Calculated properties

We ran PBEsol at r²SCAN's lattice on a pair made of O-site C and O-site N in low quartz (silica) (charge 0, C1 symmetry, local vibrational mode: the highest of 2, in a phonon gap) (remark: its lab check passed, but had no case like this) and found that its mode frequency (harmonic) is 950 cm-1.
When Si on C's site next to a vacancy of C in 4H-SiC (P63mc) (4H polytype, charge +2, C1 symmetry, local vibrational mode: the 2nd highest of 2, in a phonon gap) is calculated with PBEsol at r²SCAN's lattice (remark: its lab check passed, but had no case like this), the mode frequency (harmonic) is 625 cm-1.
When C on S's site in 2H-WS2 (P63/mmc) (2H polytype, at the measured lattice, charge 0, C3v symmetry, local vibrational mode: the 2nd highest of 2) is calculated with DFT (r2SCAN), the mode frequency (harmonic) is 646 cm-1 and the ω_harm (¹²C → ¹³C at the defect's C) is 622 cm-1.
When gaseous IrOCl⁻ (doublet, anion of: chlorooxoiridium) is calculated with ωB97X-D3(BJ) (remark: a ground state's spin is unsure), the harmonic normal-mode frequency no. 1 of 3 counted from the lowest is 100 cm-1, the harmonic normal-mode frequency no. 2 of 3 counted from the lowest is 344 cm-1 and the harmonic normal-mode frequency no. 3 of 3 counted from the lowest is 972 cm-1.
When the band of the Si-H stretch of SiH bonded to three Si (2 modes per cell) at the reacting site before the step H* + H* → H2(g) (at two bonded surface atoms (Si-H and Si-H)) on (110) surface of silicon covered by hydrogen atoms (A_cell = 1.3 nm²) is calculated with r²SCAN+rVV10, the intensity-weighted average harmonic wavenumber is 2143 cm-1, the ν_anh (Morse estimate) is 2063 cm-1 and the harmonic band position after H → D exchange is 1541 cm-1.
We ran ωB97X-D3(BJ) on gaseous SiI3⁺ (singlet, cation of: triiodosilyl radical) and found that its harmonic normal-mode frequency no. 1 of 6 counted from the lowest is 79 cm-1, its harmonic normal-mode frequency no. 2 of 6 counted from the lowest is 80 cm-1, its harmonic normal-mode frequency no. 3 of 6 counted from the lowest is 171 cm-1, its harmonic normal-mode frequency no. 4 of 6 counted from the lowest is 201 cm-1, its harmonic normal-mode frequency no. 5 of 6 counted from the lowest is 538 cm-1 and its harmonic normal-mode frequency no. 6 of 6 counted from the lowest is 538 cm-1.
When a pair made of O-site C and Hf-site Mg in m-hafnium oxide (charge +2, at a 3-fold site of O, C1 symmetry, local vibrational mode: the highest of 3, mainly a stretch of O-C) is calculated with DFT (r2SCAN) (remark: its lab check passed, but had no case like this), the mode frequency (harmonic) is 1283 cm-1, the ω_harm (¹²C → ¹³C at the defect's C) is 1253 cm-1 and the ¹⁸O-labelled mode wavenumber in the harmonic approximation (label replacing one ¹⁶O at 1.31 Å from the C of the defect) is 1260 cm-1.
We ran ωB97X-D3(BJ) on gaseous ZnFI⁺ (doublet, cation of: fluoroiodozinc) and found that its harmonic normal-mode frequency no. 1 of 4 counted from the lowest is 86 cm-1, its harmonic normal-mode frequency no. 2 of 4 counted from the lowest is 92 cm-1, its harmonic normal-mode frequency no. 3 of 4 counted from the lowest is 205 cm-1 and its harmonic normal-mode frequency no. 4 of 4 counted from the lowest is 733 cm-1.
We ran DFT (PBEsol) on the band of the in-plane vibration of H bonded to three Ru (2 modes per cell) at the reacting site before the step Br* + H* → HBr (earlier: HBr dissociates at a bond to H) on clean (0001) surface of ruthenium (A_cell = 1.0 nm²) (remark: such values missed their lab check in r2SCAN+rVV10) and found that its intensity-weighted average harmonic wavenumber is 821 cm-1.
We ran ωB97X-D3(BJ) on gaseous MgHCl⁺ (doublet, cation of: chlorohydridomagnesium) and found that its harmonic normal-mode frequency no. 1 of 4 counted from the lowest is 68 cm-1, its harmonic normal-mode frequency no. 2 of 4 counted from the lowest is 73 cm-1, its harmonic normal-mode frequency no. 3 of 4 counted from the lowest is 554 cm-1 and its harmonic normal-mode frequency no. 4 of 4 counted from the lowest is 774 cm-1.
We ran PBEsol at r²SCAN's lattice on Zr on Al's site next to interstitial H in alpha-Al2O3 (R-3c) (charge -2, C3 symmetry, local vibrational mode: the highest of 2, an asymmetric Al-H-Zr stretch) (remark: rough, as the stretch pulls hard on its neighbours) and found that its mode frequency (harmonic) is 2352 cm-1.
When a pair made of Ga-site In and an interstitial H atom in monoclinic gallium oxide (charge +1, at a 6-fold site of Ga, C1 symmetry, local vibrational mode: the highest of 3, mainly a stretch of O-H) is calculated with DFT (r2SCAN) (remark: rough, as the stretch pulls hard on its neighbours), the mode frequency (harmonic) is 3127 cm-1, the vibrational wavenumber in the harmonic approximation using a cell with 80 sites and a single k point is 3114 cm-1, the harmonic frequency with the defect's H replaced by D is 2280 cm-1 and the ¹⁸O-labelled mode wavenumber in the harmonic approximation (label replacing one ¹⁶O at 1.00 Å from the H of the defect) is 3117 cm-1.
We ran rev-vdW-DF2 on the band of the C-C stretch of CH bonded to two C and Hf (mixed with the skeletal bend at Hf bonded to five C and three N; the lower in wavenumber of 2 such; one mode per cell) at the reacting site after the step N-H* + HfCp(NMe2)3 → N-Hf(C5H5)(NMe2)2* + HNMe2 on β-phase Si3N4 (0001) surface with areal densities of 6.0 NH2/nm² and 6.0 NH/nm² (A_cell = 1.5 nm²) (remark: such values missed their lab check in r2SCAN+rVV10; the product may have lower forms) and found that its harmonic normal-mode frequency is 1127 cm-1.
When O on N's site next to interstitial H in wurtzite AlN (P63mc) (charge 0, Cs symmetry, local vibrational mode: the 2nd highest of 3) is calculated with RPBE at r²SCAN's lattice, the mode frequency (harmonic) is 1490 cm-1.
We ran HSE06 at r²SCAN's lattice on Zn-site Al in monoclinic IGZO (P2/m, no. 10) (Ga and Zn ordered in rows, charge +1, Cs symmetry, local vibrational mode: the 2nd highest of 2) (remark: its lab check passed, but had no case like this; may lie within the host's longitudinal optical band) and found that its mode frequency (harmonic) is 725 cm-1.
We ran ωB97X-D3(BJ) on gaseous CFBr⁻ (doublet, anion of: bromofluoromethylene) and found that its harmonic normal-mode frequency no. 1 of 3 counted from the lowest is 189 cm-1, its harmonic normal-mode frequency no. 2 of 3 counted from the lowest is 409 cm-1 and its harmonic normal-mode frequency no. 3 of 3 counted from the lowest is 966 cm-1.
We ran DFT (PBEsol) on the band of the bend of GeH bonded to three Ge (6 modes per cell) at the reacting site after the step Ge-H* + Hf(NMe2)4 → Ge-Hf(NMe2)3* + HNMe2 on Ge(100)-(2×1):H with one H bonded to each Ge of every dimer (A_cell = 1.3 nm²) (remark: the product may have lower forms) and found that its intensity-weighted average harmonic wavenumber is 530 cm-1.
When gaseous N2O⁺ (doublet, cation of: nitrous oxide) is calculated with ωB97X-D3(BJ), the harmonic normal-mode frequency no. 1 of 4 counted from the lowest is 449 cm-1, the harmonic normal-mode frequency no. 2 of 4 counted from the lowest is 540 cm-1, the harmonic normal-mode frequency no. 3 of 4 counted from the lowest is 1178 cm-1 and the harmonic normal-mode frequency no. 4 of 4 counted from the lowest is 1903 cm-1.
When a pair made of Si on a lattice site and an interstitial H atom in cubic diamond (carbon) (charge +1, C1 symmetry, local vibrational mode: the highest of 2, an asymmetric C-H-C stretch) is calculated with HSE06 at r²SCAN's lattice (remark: rough, as the stretch pulls hard on its neighbours), the vibrational wavenumber in the harmonic approximation using a cell with 96 sites and a single k point is 2979 cm-1.
When N on O's site next to a vacancy of In in bixbyite In2O3 (Ia-3) (charge +2, C1 symmetry, local vibrational mode: the 3rd highest of 3 found about its light atoms) is calculated with DFT (r2SCAN) (remark: its lab check passed, but had no case like this; the defect has a further local mode, which wasn't calculated), the mode frequency (harmonic) is 817 cm-1 and the ν̃_harm (¹⁴N → ¹⁵N at the defect's N) is 812 cm-1.
We ran ωB97X-D3(BJ) on gaseous HCOF⁻ (doublet, anion of: formyl fluoride) (remark: the ion is at best metastable) and found that its harmonic normal-mode frequency no. 1 of 6 counted from the lowest is 460 cm-1, its harmonic normal-mode frequency no. 2 of 6 counted from the lowest is 667 cm-1, its harmonic normal-mode frequency no. 3 of 6 counted from the lowest is 1016 cm-1, its harmonic normal-mode frequency no. 4 of 6 counted from the lowest is 1243 cm-1, its harmonic normal-mode frequency no. 5 of 6 counted from the lowest is 1531 cm-1 and its harmonic normal-mode frequency no. 6 of 6 counted from the lowest is 2722 cm-1.
We ran HSE06 at r²SCAN's lattice on a pair made of O-site C and Zr-site Ti in monoclinic zirconia (P21/c, no. 14) (charge +2, at a 3-fold site of O, C1 symmetry, local vibrational mode: the only one) (remark: its lab check passed, but had no case like this) and found that its mode frequency (harmonic) is 955 cm-1.